DFT results

Formula  Symmetry  Case  Theory  Remark  Result
Fe3CoPdMn  P3m1, No. 156  -  vdW-DF2  -  density of states within about 0.2 eV of the Fermi energy 0.881 states/eV per atom; degree of spin polarisation around EF -58.83 %; max. atomic spin moment ms 3.320 Bohr magnetons
Ru6Ag6CuNi3  Fmm2, No. 42  -  DFT-PBEsol  -  density of states within about 0.4 eV of the Fermi energy 1.039 states/eV per atom
CaCu2SiSe3Te  Cm, No. 8  ordered Cm structure with 54% unlike-atom pairs  DFT-PBEsol  -  length of lattice vector a 8.094 Å; unit-cell parameter b 8.706 Å; c 6.364 Å; ρ_calc 5.019 g/cm^3; average nearest-neighbor distance 2.415 Å
SrSn2Se3  Immm, No. 71  uniaxially strained by +2.4% along [010]  PET-OMAD-S (machine-learned potential)  -  atomic volume 28.3 Å³/atom
ZnHgV2O7  C2  C2 order with 33% unlike pairs  LDA+U  doubtful  effective mass of electrons 1.26 m_0
Zr5Ru4Co  P4/mmm  at 6 GPa  DFT-PBEsol  -  atomic volume 16.1 Å³/atom
RuCu2O2F4  C2/m, No. 12  -  DFT (r2SCAN)  -  atomic volume 14.1 Å³/atom
MgSc2SnN4  Pmm2, No. 25  -  WC  -  effective mass of electrons 0.16 m_0
V8Ga4BC3  R3m, No. 160  -  DFT (LDA)  -  computed energy gap 0.00 eV
V2Ta3W2C7  R3m, No. 160  -  SevenNet-l3i5 (machine-learned potential)  -  formation energy per atom -0.35 eV atom⁻¹
In3GaAl3P7  R3m, No. 160  -  hybrid DFT (HSE06)  -  computed energy gap 1.95 eV
SbAs5S3Se6  Cm, No. 8  uniaxially strained by -1.5% along [100]  PET-OMAD-S+D3(BJ) (machine-learned potential)  -  energy relative to the unstrained structure 0.956 meV atom⁻¹; axial stress under uniaxial loading (tensile positive) -0.962 GPa